DFT results

According to r2SCAN+rVV10, As4 Ga1 Sr4 [#137] has a plasma energy ħω_p of 1.79 eV, an rms electron group velocity at E<sub>F</sub> of 2.60 ×10⁵ m/s, a ρλ of 42.7 ×10⁻¹⁶ Ω m², an ω<sub>p</sub>,min of 1.71 eV, a largest intraband plasma frequency of 1.82 eV and a resistivity–mean free path product along the best axis of 40.7 ×10⁻¹⁶ Ω m².

According to r2SCAN, Ni7 Sr2 [#166] has a plasma energy ħω_p of 2.76 eV, an rms electron group velocity at E<sub>F</sub> of 2.44 ×10⁵ m/s, a ρλ of 18.5 ×10⁻¹⁶ Ω m², an ω<sub>p</sub>,min of 2.12 eV, a largest intraband plasma frequency of 3.03 eV and a resistivity–mean free path product along the best axis of 16.3 ×10⁻¹⁶ Ω m².

At the r2SCAN level, Ti3 Zr4 [#176] shows a plasma energy ħω_p of 2.13 eV, an rms electron group velocity at E<sub>F</sub> of 1.92 ×10⁵ m/s, a ρλ of 23.4 ×10⁻¹⁶ Ω m², an ω<sub>p</sub>,min of 1.76 eV, a largest intraband plasma frequency of 2.73 eV and a resistivity–mean free path product along the best axis of 15.9 ×10⁻¹⁶ Ω m².

According to r2SCAN, Mn5 S6 [#12] has a plasma energy ħω_p of 2.45 eV, an rms electron group velocity at E<sub>F</sub> of 3.86 ×10⁵ m/s, a ρλ of 34.0 ×10⁻¹⁶ Ω m², an ω<sub>p</sub>,min of 1.84 eV, a largest intraband plasma frequency of 2.87 eV and a resistivity–mean free path product along the best axis of 25.6 ×10⁻¹⁶ Ω m².

At the r2SCAN level, Cu6 Sc2 Zn1 [#164] shows a plasma energy ħω_p of 4.71 eV, an rms electron group velocity at E<sub>F</sub> of 5.03 ×10⁵ m/s, a ρλ of 12.2 ×10⁻¹⁶ Ω m², an ω<sub>p</sub>,min of 4.61 eV, a largest intraband plasma frequency of 4.75 eV and a resistivity–mean free path product along the best axis of 11.9 ×10⁻¹⁶ Ω m².

According to r2SCAN+rVV10, La1 Sb1 Y1 [#139] has a plasma energy ħω_p of 2.67 eV, an rms electron group velocity at E<sub>F</sub> of 3.58 ×10⁵ m/s, a ρλ of 26.2 ×10⁻¹⁶ Ω m², an ω<sub>p</sub>,min of 1.77 eV, a largest intraband plasma frequency of 3.02 eV and a resistivity–mean free path product along the best axis of 20.4 ×10⁻¹⁶ Ω m².

At the r2SCAN level, TiTaFeRu [F-43m] shows a plasma energy ħω_p of 3.97 eV, an rms electron group velocity at E<sub>F</sub> of 4.49 ×10⁵ m/s and a ρλ of 14.4 ×10⁻¹⁶ Ω m².

At the r2SCAN level, Ca1 In3 Pt4 Sr2 [#115] shows a plasma energy ħω_p of 4.16 eV, an rms electron group velocity at E<sub>F</sub> of 5.68 ×10⁵ m/s, a ρλ of 17.0 ×10⁻¹⁶ Ω m², an ω<sub>p</sub>,min of 3.70 eV, a largest intraband plasma frequency of 4.37 eV and a resistivity–mean free path product along the best axis of 15.4 ×10⁻¹⁶ Ω m².